Computed values

a-InGaZnO4 obtained at a quenching rate of 270 K ps⁻¹, O atom (bonded to 2 In and 1 Zn; 2.88 Å from the defect) at interstitial H (charge -1; as H on metal; nearest metals Ga at 1.7 Å, In at 2.0 Å, In at 2.7 Å, Ga at 3.1 Å and Ga at 3.1 Å) by DFT (r2SCAN) (remark: such values missed their lab check; a learned potential made the glass; usually not the lowest form at this charge) => ¹⁷O quadrupole coupling constant (C_Q) 5.70 MHz, asymmetry parameter of the nuclear quadrupole interaction 0.20